First-principles data

PBEsol on HSE06 geometries run on α-Al₂O₃, C_O–Ca_Al complex, charge -1, spin 1, about C1 symmetry, nucleus: O with 4 Al at 1.85 to 1.97 Å, 2.66 Å from the atom with the most spin finished: Fermi contact hyperfine coupling a_iso of ¹⁷O = -15.4 MHz, anisotropic part b of the ¹⁷O hyperfine interaction (A∥ = a_iso + 2b) = -3.94 MHz, quadrupolar coupling constant χ of oxygen-17 = 2.01 MHz, atomic spin population (Voronoi partitioning) = 0.052 electrons